Calculated properties

Task: estimate the a mean-field microkinetic model on RPBE//rev-vdW-DF2 (worse than guessing on published processes) result for thermal ALD of ruthenium on Ru(0001) with [RuCl2(CO)3]2 as the precursor and SiH(CH3)3 as the co-reactant (doses: 10 Pa for 2 s then 100 Pa for 10 s, with 5 s purges) (remark: this model missed its lab check; the model has no sink for the precursor's carbon, so any that stays limits growth; no growth of Ru, with solid C favoured; that may be false, as this functional puts deposition too far uphill; not yet steady).
Answer: net growth per cycle (GPC) of Ru at 100 °C 0.0061 atoms/nm²